- ZnO (space group P63mc) doped with 1.2×10²¹ cm⁻³ Pb (2.78% of the Zn sublattice), r2SCAN cell size and shape kept as before doping, periodically spaced neutral dopants, local point group 3m: DFT (r2SCAN) (remark: not checked against measurements) mean NN distance d_NN of Pb 2.308 Å, min. NN distance of Pb 2.274 Å, longest Pb nearest-neighbor bond length 2.411 Å, off-centre displacement of lead 0.13 Å, mean nearest-neighbour distance at the substitution site in the pristine host 1.973 Å